With HSE06 hybrid DFT, we obtain for IrBa in P63/mmc (remark: doubtful) an electronic DOS in a window of about ±0.4 eV centered on the Fermi energy of 0.407 states/eV per atom.
Calculations on the (101) WGe2 surface in I4/mmm (9.2 Å slab) with PET-OMAD-S (machine-learned potential) yield a surface energy per unit area of 1.7 J m-2.
With BEEF-vdW, we obtain for La2AsSe in Pmmn an electronic DOS in a window of about ±0.4 eV centered on the Fermi energy of 0.496 states/eV per atom.
Calculations on Y substituting for Zr in Be17Zr2 in R-3m (1 in 4) with PET-MAD-S 1.6 (machine-learned potential) yield an energy of substitution of 1.0 eV.
Calculations on the (100) ZnCu2Au surface in I-4m2 (3.8 Å slab) with DFT (PBEsol) yield a surface energy per unit area of 1.5 J m-2.
With DFT (PBEsol), we obtain for a P_Ni⁰ center in NiIr3La2P4 in P-4m2 (40-atom supercell) an electronic DOS in a window of about ±0.4 eV centered on the Fermi energy of 0.420 states/eV per atom.
Calculations on a neutral Sb vacancy in Pd2AuSnSb in P3m1 (30-atom cell) with r2SCAN+SOC yield an electronic DOS in a window of about ±0.4 eV centered on the Fermi energy of 0.355 states/eV per atom.
With HSE06 hybrid DFT, we obtain for the (101) surface of TlSe-type TlInTe2 in I4/mcm (8.1 Å film) an ionization potential (IP) of 5.1 eV.
Calculations on SnMn4O8 in C2/m with TASK (remark: not the ground state) yield a maximum local spin moment of 3.891 Bohr magnetons.
With DFT (PBEsol), we obtain for Sr4Zn2As2BiSb in Cm an E_form of -0.9 eV/atom.
Calculations on the (010) surface of Ti2CoNiSi2 in Pmc21 (6.9 Å film) with HSE06 hybrid DFT yield an electronic DOS in a window of about ±0.2 eV centered on the Fermi energy of 0.450 states/eV per atom.
Calculations on the (010) surface of GaAl2As3 in Pmn21 (12.1 Å film) with DFT (PBEsol) yield an electron affinity of 4.3 eV.
Calculations on the (110) AlCuPt surface in F-43m (4.1 Å slab) with r2SCAN+SOC yield an electronic DOS in a window of about ±0.2 eV centered on the Fermi energy of 0.374 states/eV per atom.
With DFT (PBEsol), we obtain for a film, in (100) orientation, of MgBaAsF (thickness ≈ 11 Å, indices referred to the ordered cell) a length of lattice vector a of 4.364 Å, a length of lattice vector b of 9.466 Å, a mean nearest-neighbour (NN) spacing of 2.573 Å and a vertical distance between the top and bottom atoms of 8.768 Å.
With DFT (PBEsol), we obtain for a Ta_Ti center (11-fold site) in Ti2As in P31m (1 out of 18) an energy of substitution of 0.8 eV.
With r2SCAN+D3(BJ)-ATM+SOC, we obtain for the (100) AlGaAu2Ba surface in I-4m2 (8.9 Å slab) a surface energy per unit area of 1.0 J m-2.
Calculations on the (11-20) NbZrCAs surface in P-3m1 (6.7 Å slab) with BEEF-vdW (remark: doubtful: it includes the strain energy of another functional's geometry) yield a surface energy per unit area of 2.2 J m-2.
Calculations on NiSbAs in Pmn21 with DFT-LDA yield a softest optical mode frequency at q = 0 (negative if unstable) of 97.59 cm^-1.
Calculations on Al2CuAgSe4 in Amm2 with revTPSS yield a mean atomic volume of 23 Å3/atom.
Calculations on the (11-20) Co2Ru5 surface in R-3m (5.3 Å slab) with DFT (PBEsol) yield an electronic DOS in a window of about ±0.2 eV centered on the Fermi energy of 1.272 states/eV per atom, a spin polarization P close to the Fermi level of -12.21 % and a maximum local spin moment of 1.788 Bohr magnetons.
Calculations on the (001) InBiO3 surface in Pnma (5.6 Å slab) with HSE06 hybrid DFT yield a calculated band gap of 3.7 eV.
Calculations on the (100) Hf5N4 surface in I4/m (10.6 Å slab) with BLYP yield a work function Φ of 2.0 eV.
Calculations on SbAlTe3 in P-1 with WC (remark: doubtful: it includes the strain energy of another functional's geometry) yield an E_form of -0.1 eV/atom.
Calculations on Mg6ZnO7 in I4/mmm with LAK (remark: doubtful: it includes the strain energy of another functional's geometry) yield an E_form of -2.8 eV/atom.
With DFT (PBEsol), we obtain for a Mg_Sn center in SnInAu in P42/mmc (1 out of 8) (remark: doubtful) an energy of substitution of -0.7 eV.
Calculations on a Ti_Au⁰ center in AuPtTi6 in Pm-3 (32-atom supercell, referenced to the pure elements) with DFT (PBEsol) yield a formation energy of 2.2 eV.
With HISS, we obtain for the (11-20) Al2ScYN4 surface in R3m (6.2 Å slab) (remark: doubtful: it includes the strain energy of another functional's geometry) a surface energy per unit area of 2.1 J m-2.
Calculations on Co substituting for Rh in Sr3RhN3 in P63/m (1 in 4) with HSE12s (remark: doubtful: the cell isn't fully relaxed) yield an electronic DOS in a window of about ±0.4 eV centered on the Fermi energy of 0.088 states/eV per atom, a spin polarization P close to the Fermi level of -3.84 %, a total magnetization of the cell of 4 Bohr magnetons and a maximum local spin moment of 2.756 Bohr magnetons.
Calculations on a free-standing 2D crystal of Ge4SSe3 in P21/m (2L) with DFT-LDA yield an ionization potential (IP) of 5.0 eV.
With DFT (PBEsol), we obtain for the (11-20) Ge2Te3 surface in R-3m (8.1 Å slab) a work function Φ of 4.8 eV.
Calculations on SiGe3C4 in Cm with r2SCAN meta-GGA yield a length of lattice vector a of 11.85 Å, a length of lattice vector b of 3.185 Å, a lattice constant c of 5.516 Å and a conventional-cell β of 117.7 deg.
Calculations on the (001) CoZrGe surface in P4/nmm (6.4 Å slab) with r2SCAN meta-GGA yield an electronic DOS in a window of about ±0.2 eV centered on the Fermi energy of 0.262 states/eV per atom, a spin polarization P close to the Fermi level of 18.74 % and a maximum local spin moment of 1.058 Bohr magnetons.